Computed values

Within DFT-HSE06, a copper atom occupying a zinc lattice site (Cu$_\text{Zn}$) in tetragonal Y$_3$Zn [No. 123] (1 in 8) is found to have a density of states within about 0.4 eV of the Fermi energy of 0.999 states/eV per atom.
Within DFT (LDA), monoclinic Li$_2$NiCuO$_4$ [No. 10] is found to have a density of states within about 0.4 eV of the Fermi energy of 0.199 states/eV per atom.